{"formula": "MnCN2", "sg": "R-3m", "case": "(10-14) surface, ending in N over MnC", "xc": "r2SCAN", "site-projected magnetic moment of the outermost Mn atoms [Bohr magnetons]": 3.80}
{"formula": "CoPd2Pt", "sg": "P4mm", "case": "(100) surface, ending in half a plane of CoPd over PdPt", "xc": "r2SCAN", "site-projected magnetic moment of the outermost Co atoms [Bohr magnetons]": 2.25, "site-projected magnetic moment of the outermost Pd atoms [Bohr magnetons]": 0.25, "site-projected magnetic moment of the outermost Pt atoms [Bohr magnetons]": 0.36}
{"formula": "hexagonal perovskite Ru2CaBa3O9", "case": "(0001)-oriented surface, terminated by a half layer of Ca, with 3 O beneath", "xc": "r2SCAN", "site-projected magnetic moment of the outermost Ru atoms [Bohr magnetons]": 1.33}
{"formula": "Ga3Co4Ta", "sg": "I4/mmm", "case": "(101)-oriented surface, terminated by a half layer of Ga, with Co, Ga, Co and Ta beneath", "xc": "r2SCAN", "site-projected magnetic moment of the outermost Co atoms [Bohr magnetons]": 1.54}
{"formula": "TiZrF6", "sg": "R-3m", "case": "(01-12)-oriented surface, F-terminated, with ZrTiF4 beneath", "xc": "r²SCAN+U", "site-projected magnetic moment of the outermost Ti atoms [Bohr magnetons]": 1.38}
{"formula": "PtCo5S8", "sg": "F-43m", "case": "(110)-oriented surface, terminated by a half layer of S, with a half layer of Co, a half layer of S and Co3PtS4 beneath", "xc": "r2SCAN", "site-projected magnetic moment of the outermost Co atoms [Bohr magnetons]": 0.14}
{"formula": "Ti2La3O7", "sg": "I4/mmm", "case": "(101)-oriented surface, terminated by a half layer of La, with O, La and O beneath", "xc": "r2SCAN", "site-projected magnetic moment of the outermost Ti atoms [Bohr magnetons]": 0.72}
{"formula": "Sr2CoP2O8", "sg": "P21/c", "case": "(100)-oriented surface, terminated by a half layer of Sr2O2, with PO beneath", "xc": "r²SCAN+U", "site-projected magnetic moment of the outermost Co atoms [Bohr magnetons]": 2.54}
{"formula": "Fe3VHf2", "sg": "R-3m", "case": "(10-11)-oriented surface, terminated by a half layer of Fe, with Hf beneath", "xc": "r2SCAN", "site-projected magnetic moment of the outermost Fe atoms [Bohr magnetons]": 2.54, "site-projected magnetic moment of the outermost Hf atoms [Bohr magnetons]": 0.40, "site-projected magnetic moment of the outermost V atoms [Bohr magnetons]": 1.46}
{"formula": "RuYO4", "sg": "P21/c", "case": "(001)-oriented surface, O-terminated, with Y beneath", "xc": "r2SCAN", "site-projected magnetic moment of the outermost Ru atoms [Bohr magnetons]": 1.21}
{"formula": "Pd2CoSe2", "sg": "Ibam", "case": "(010)-oriented surface, Se-terminated, with Pd beneath", "xc": "r2SCAN", "site-projected magnetic moment of the outermost Co atoms [Bohr magnetons]": 1.31}
{"formula": "Cr2Hf2C3", "sg": "C2/m", "case": "(001)-oriented surface, Cr-terminated, with C beneath", "xc": "r2SCAN", "site-projected magnetic moment of the outermost Cr atoms [Bohr magnetons]": 2.12}